Calculated properties

| crystal | case | theory | remark | contact hyperfine parameter for O-17 [MHz] | ¹⁷O hyperfine principal value (smallest in magnitude) [MHz] | ¹⁷O hyperfine principal value (intermediate in magnitude) [MHz] | principal ¹⁷O HFCC (largest in magnitude) [MHz] |
|---|---|---|---|---|---|---|---|
| amorphous InGaZnO4 of low density (5.53 g/cm³) | O atom (neighbours Ga at 1.92 Å (which has 4 O), Zn at 1.98 Å (4 O), In at 2.27 Å (4 O), In at 2.33 Å (6 O); 3.16 Å from the defect) at an O vacancy (charge +1; the missing O was bonded to 1 In, 1 Ga and 1 Zn; nearest metals In at 2.3 Å, Zn at 2.3 Å, Ga at 2.6 Å, Zn at 3.2 Å and Zn at 3.4 Å) | LAK on r2SCAN geometries | not checked against measurements; a learned potential made the glass; it may ionize in a larger cell | -75.1 | -67.5 | -67.7 | -90.1 |